DFT results

- La6AgTe8 (#148): r²SCAN+rVV10 site moments (La) 0.05 μB
- Ni15Al4Ge (#123): DFT (r2SCAN) net magnetic moment 0.20 μB per atom
- Rb5Ni2O4 (#2): DFT (r2SCAN) nearest neighbours (Ni–O) 1.75 Å, nearest neighbours (Rb–O) 2.77 Å
- Ru2B3 (#194): DFT (r2SCAN) field gradient Vzz (Ru) -3.32 ×10²¹ V/m², field gradient's asymmetry (Ru) 0.00, quadrupole coupling size (Ru) 37.0 MHz, highest NQR line (Ru) 11.1 MHz
- HfZr5Ru6 (Immm): DFT (r2SCAN) formation energy -0.74 eV per atom
- Na4Np3TaN8 (#166), Np-237 Moessbauer spectrometry: DFT (r2SCAN) isomer shift against NpAl2 (Np) -30 mm/s
- LiGd2MoO6 (C2/m): hybrid DFT (HSE06) calculated band gap 1.90 eV
- La2Pt3CuZn4 (#115): DFT (r2SCAN) wavelength (dip in reflectance) 480 nm, reflectance (dip in reflectance) 44 %
- RhPSe (#14): DFT (r2SCAN) mean electron effective mass 0.57 electron masses
- Ag2GeSbTe4 (#10): r²SCAN+rVV10 shear modulus 26.6 GPa, Young's modulus 69.8 GPa, Poisson ratio 0.31, density 7.26 g/cm³, hydrostatic bulk modulus 61.7 GPa, universal anisotropy index 0.85
- LiMo2SbO8 (#15): DFT (r2SCAN) energy above hull 6 meV/atom, cohesive energy 5.20 eV/atom, density 5.09 g/cm³, formation energy with spin-orbit coupling -2.017 eV/atom
- Pd5Ag (#65): DFT (r2SCAN) mean Bader basin volume (Pd) 15.4 Å³, mean Bader basin volume (Ag) 14.8 Å³
- CrVSe3 (#11): DFT (r2SCAN) energy above hull 17 meV/atom, cohesive energy 4.06 eV/atom, density 5.57 g/cm³
- La6BiAs2S3 (C2/m): r²SCAN+rVV10 calculated band gap 0.00 eV
- Pd2Ag3Au2 (#12): DFT (r2SCAN) bulk modulus 139 GPa
- Hf3TaN2 (#63): DFT (r2SCAN) reflectance (450 nm) 46 %, reflectance (550 nm) 41 %, reflectance (633 nm) 44 %, reflectance (650 nm) 44 %
- BaMnCl4 (I41/amd): r²SCAN+U+rVV10 net magnetic moment 0.00 μB per atom
- HoRhGe2 (#71): DFT (r2SCAN) resistivity times mean free path along worst axis 68.5 ×10⁻¹⁶ Ω m²
- Y2C2Se (#15): DFT (r2SCAN) reflectance (450 nm) 30 %, reflectance (550 nm) 36 %, reflectance (633 nm) 47 %, reflectance (650 nm) 48 %
- CaCuZn (Pmma): DFT (r2SCAN) interband ε2 (3 eV) 5.8, interband ε2 (5 eV) 3.8
- TlDyP2Se6 (#4): r²SCAN+rVV10 electron mass (at 18° from a) 0.99 m_e, electron mass (along b) 1.5 m_e, electron mass (at 18° from the normal to the ab plane) 2.3 m_e
- Tl3Y2PuS6 (#12): r²SCAN+rVV10 electrons per atom (filled shells, Tl 6s) 1.9, band centre from the valence band top (filled shells, Tl 6s) -4.82 eV, electrons per atom (filled shells, Tl 6p) 0.9, electrons per atom (filled shells, Y 4d) 1.7, electrons per atom (filled shells, Pu 6d) 2.1, electrons per atom (filled shells, Pu 5f) 5.3
- BaSrSn2Sb (#44): r²SCAN+rVV10 interband ε2 (0.5 eV) 7.5, interband ε2 (0.75 eV) 7.1, interband ε2 (1 eV) 11, interband ε2 (1.25 eV) 12, interband ε2 (1.5 eV) 12, interband ε2 (2 eV) 13
- Cs3Cu2MnBr8 (#164): r²SCAN+U+rVV10 formation energy -1.28 eV per atom
- β'-Mo9O26: r²SCAN+U mean electron effective mass 0.37 electron masses
- Ni2AuSn (#59): DFT (r2SCAN) states at the Fermi level 0.51 per eV per atom
- C19H16FN3O (#2): r²SCAN+rVV10 shifted to the HSE06 gap calculated onset above band gap 0.00 eV, onset of direct absorption at 10 per μm 3.39 eV, direct absorption at 589 nm 0.00 per μm, efficiency of an ideal solar cell 0.5 μm thick by direct absorption 1.8 %
- PbTcO4 (P21/c): DFT (r2SCAN) states at the Fermi level 0.14 per eV per atom
- CsBe2(BO3)F2 (#155): DFT (r2SCAN) gap slope with pressure 155 meV/GPa, calculated gap slope with log volume -6.54 eV, calculated least direct gap slope with log volume -6.75 eV, hydrostatic bulk modulus 42.3 GPa
- Sr2Pd6SnB (#166): DFT (r2SCAN) volume 19.6 Å³ per atom
- Sc5TiRu6 (Cmmm): DFT (r2SCAN) interband ε2 (3 eV) 16, interband ε2 (5 eV) 15
- SrMgNi8Sn4 (#97): DFT (r2SCAN) reflectance (450 nm) 37 %, reflectance (550 nm) 43 %, reflectance (633 nm) 47 %, reflectance (650 nm) 48 %